DFT results

1. CHf2In MAX phase, under 12 GPa pressure: WC mean density of states in a window of roughly ±0.2 eV centred on E_F 0.245 states/eV per atom
2. AgAu2Mo (P4/mmm, No. 123): HSE06 hybrid DFT mean density of states in a window of roughly ±0.2 eV centred on E_F 0.473 states/eV per atom, average v_F 5.125 10⁵ m/s
3. rutile CrO2 (P42/mnm): r2SCAN meta-GGA (remark: not the ground state) mean density of states in a window of roughly ±0.2 eV centred on E_F 0.374 states/eV per atom, highest spin magnetic moment among all atomic sites 1.826 μB
4. IrMg3Sc4 (P4/mmm, No. 123): r2SCAN+rVV10 (remark: doubtful: the average over energy may be far from the value at the Fermi level itself, and can even change the other way) mean density of states in a window of roughly ±0.2 eV centred on E_F 0.718 states/eV per atom